Computed values

Within PBE0-D3(BJ) on r2SCAN+rVV10 geometries, one CH4 molecule in porous organosilicate glass (SiCOH) with two methyl groups to three Si (modelled as Si27C18O45H54) (remark: not checked against measurements; the glass is a bond-switching model) is found to have a binding energy at the deepest site in the host (free gas as zero, negative if bound, median across 5 cells) of -0.27 eV. Within HSE06 (partly with r2SCAN force constants) + T-matrix and Boltzmann transport, a Fe interstitial in diamond cubic Si (defect conc. 1E20/cm³, zero charge, 2 unpaired e⁻) (remark: the same calculation in r2SCAN missed its lab check; leaves out scattering by the defect's spin or reorientation; from a small supercell, whose images affect the defect strongly) is found to have a κ_lat at 300 K with boundary scattering (L = 20 nm) of 14.2 W/mK, a κ_lat at 300 K with boundary scattering (L = 100 nm) of 27.9 W/mK and a κ_lat at 300 K with boundary scattering (L = 1000 nm) of 46.8 W/mK. Within LAK, CaRh3B2 (#191) (structure optimized with r2SCAN) is found to have a ρ₀λ product along a (constant mean free path approximation) of 28.7 ×10⁻¹⁶ Ω m², a ρ₀λ product along c (constant mean free path approximation) of 16.8 ×10⁻¹⁶ Ω m² and a product of bulk resistivity and electron mean free path ρ0λ (constant λ, conductivity averaged over directions) of 23.2 ×10⁻¹⁶ Ω m². Within ωB97M-V//ωB97X-D3(BJ), the gas-phase dissociative ionization e⁻ + SiHBr3 → SiHBr2 + Br⁺ + 2 e⁻ (remark: not checked against measurements) is found to have a thermodynamic threshold (T = 0 K) of 15.57 eV. Within r2SCAN, an O atom (bonded to 3 In; 3.85 Å from the defect) at interstitial H (charge -1; as H on metal; nearest metals Ga at 1.6 Å, Zn at 1.7 Å, Ga at 3.1 Å, Ga at 3.1 Å and Ga at 3.1 Å) in amorphous InGaZnO4 of low density (5.53 g/cm³) (remark: such values missed their lab check; a learned potential made the glass; usually not the lowest form at this charge) is found to have a ¹⁷O quadrupolar coupling constant C_Q of 2.57 MHz and an electric-field-gradient (EFG) asymmetry η of 0.20. Within r2SCAN+rVV10, the etch step (*C)3Si(OH) + H2O(g) + H2O(g) → (*C)2Si(OH)2 + *CH + H2O(g) (H2O breaking the Si-C back bond, with a second H2O as the proton's relay) on 4H-SiC(0001) with a monolayer of OH (one on each top-layer Si) (0.98 nm² supercell) (remark: on the hexagonally stacked one of this polytype's two terraces) is found to have a ZPE correction to the coadsorption energy of both molecules before reaction of 0.23 eV and a zero-point vibrational energy (ZPVE) correction to the reaction energy, with reactants and products at infinite separation of 0.12 eV. InAs (F-43m) at a substitutional Zn doping level of 6.6×10²⁰ cm⁻³ (In-site dopant fraction x = 3.7%) (ordered doping with neutral centers, lattice parameters constrained to undoped r2SCAN+rVV10 values, excluding spin-orbit coupling) was studied in TASK on r2SCAN geometries (remark: the same calculation in HSE06 missed its lab check), where its blue shift of the absorption edge equals 0.400 eV, its hole optical effective mass equals 0.470 m₀ and its bare plasma energy equals 1.39 eV. the gas-phase reaction BH2I → BH2 + I was studied in CCSD(T)//PBE0-D3(BJ) (remark: not checked against measurements), where its enthalpy of bond dissociation at 298 K equals 359.8 kJ mol⁻¹.